Simulation summary

LDA gives ordered SrSe₂.₅S₀.₅ in P1 a computed band gap of 0.49 eV.